First-principles data

At the HSE06 level, Sr2IrAl2 (C2/m) (on the lattice of Sr2IrGa2) shows a density of states N(E) averaged over approximately EF ± 0.2 eV of 0.510 states/eV per atom.
According to GGA-PBEsol, Ni5CdP (P4/mmm) has a ΔHf of -0.2 eV per atom.
According to LDA, RhNiAl2 (Pmma, no. 51) has a density of states N(E) averaged over approximately EF ± 0.2 eV of 0.440 states/eV per atom.
At the r²SCAN level, Cu2HgGeSeTe3 (Cm) (+2.4% biaxial strain in the (001) plane, other dimensions held) shows an average distance from each atom to its closest neighbor of 2.565 Å, a minimum first-shell distance around Hg of 2.832 Å and a distance from Hg to its farthest first-shell neighbor of 2.899 Å.
At the LDA level, Sn3GeTe4 (P2/c, no. 13) shows a strong optical absorption onset E_onset at 10 μm⁻¹ of 0.733 eV, an optical reflectance for 589 nm light of 73.09 %, a real part of the complex refractive index at 589 nm of 3.289, a k (589 nm) of 5.522, a real part of the complex refractive index at 193 nm of 1.327 and a k (193 nm) of 1.887.
At the PBE0@PBE level, GeSi2O6 (C222) shows a calculated minimum direct band gap of 7.482 eV.
According to r²SCAN, Ba2ScFeO6 (Fm-3m, no. 225) has a unit-cell parameter a of 8.005 Å, a theoretical density of 6.105 g cm⁻³ and an average distance from each atom to its closest neighbor of 2.097 Å.
At the r²SCAN level, BaSnCuSe3 (P21/m) (-2% biaxial strain in the (010) plane) shows a unit-cell parameter a of 8.731 Å, a lattice constant b of 4.250 Å, a lattice parameter c of 8.893 Å, a theoretical density of 5.821 g cm⁻³, an average distance from each atom to its closest neighbor of 2.691 Å and a minimum first-shell distance around Se of 2.407 Å.
At the r²SCAN level, CsRbIrCl4Br2 (I-4m2, no. 119) shows a lowest ω_opt(Γ) (< 0 if imaginary) of -129.0 cm⁻¹.
According to v2-sregTM, C8H5ClN2O6 (P-1, no. 2) has a calculated minimum direct band gap of 2.681 eV.
At the revM06 level, Zn4As3P5 (P1, no. 1) (constrained to the Cd4As3P5 lattice) shows a calculated minimum direct band gap of 3.322 eV.
According to GGA-PBEsol, Zn7HgSe7Te (P3m1, no. 156) has a calculated Eg of 0.2 eV.
According to HSE06, RuTi2O6 (P312) has a net spin moment of 0.2 μB per atom.
At the HSE06 level, CuScSeTe (R3m, no. 160) shows a mean atomic volume of 27 Å³ per atom.
According to HSE06, Ca2OsBiO6 (R-3, no. 148) has a max. atomic spin moment ms of 2.222 μB.
At the r²SCAN level, a 2D slab of Zr3TeSeS4 shows a directionally averaged hole effective mass (harmonic mean) of 0.272 m0.
At the r²SCAN+D3(BJ) level, Cs2SiCl5Br (I4mm, no. 107) (remark: doubtful) shows a directionally averaged hole effective mass (harmonic mean) of 1.649 m0.
According to PET-MAD-S 1.6 (machine-learned potential), In3Ga2As3Sb2 (I-4m2) has a lowest ω_opt(Γ) (< 0 if imaginary) of 42.16 cm⁻¹.
At the vdW-DF3-opt1 level, Sc4CoRu3C8 (I-42m, no. 121) (under an applied pressure of 6 GPa) shows a density of states N(E) averaged over approximately EF ± 0.4 eV of 0.423 states/eV per atom.
At the revPBE0 level, α-hexacelsian (BaAl2Si2O8) shows a calculated minimum direct band gap of 7.812 eV.
According to vdW-DF2, Mg2MnIBr5 (Cm, no. 8) (AFM stacking of FM (001) layers) has a max. atomic spin moment ms of 4.453 μB.
According to revTPSS, K2PbMo2O8 (R-3m) (on the lattice of Tl2PbMo2O8) has a directionally averaged hole effective mass (harmonic mean) of 1.220 m0.
According to optB88-vdW, C26H20N2O4Te4 (C2/c, no. 15) (remark: doubtful: it includes the strain energy of another functional's geometry) has a ΔHf of -0.1 eV per atom.
At the MACE-MPA-0 (machine-learned potential) level, PbZn4S3Se2 (R3m, no. 160) shows a single-crystal elastic constant C11 of 76.86 GPa, a single-crystal elastic constant C12 of 44.27 GPa, a single-crystal elastic constant C13 of 28.64 GPa, a single-crystal elastic constant C33 of 99.28 GPa and a single-crystal elastic constant C44 of -18.21 GPa.
According to r²SCAN+rVV10, Pb2AlTaO6 (R-3, no. 148) has a me* of 0.89 m0.
At the rev-vdW-DF2 level, ZrPt2Se6 (P-31m, no. 162) shows a mean atomic volume of 24 Å³ per atom.
According to GGA-PBEsol, Co3Ni (R-3m, no. 166) (ε_biax = -3% in the (0001) plane) has a mean atomic volume of 10 Å³ per atom.
According to rVV10+U, Pr2ZnSi (P4/mmm, no. 123) has an average vF of 3.228 10⁵ m/s, a DOS spin polarization near EF of -4.08 % and a max. atomic spin moment ms of 2.000 μB.
According to rev-vdW-DF2, AuCl3 (P21/c) (at 4 GPa) (remark: doubtful) has a me* of 2.02 m0.
At the vdW-DF-C09 level, CuSn2 (Fm-3m, no. 225) shows a ΔHf of 0.1 eV per atom.
At the mBJ level, Mg14Si5O24 (Pbam, no. 55) shows a calculated minimum direct band gap of 7.103 eV.
At the SevenNet-0 (machine-learned potential) level, Cd8S6TeSe (Pm) shows a bulk modulus B0 of 46 GPa.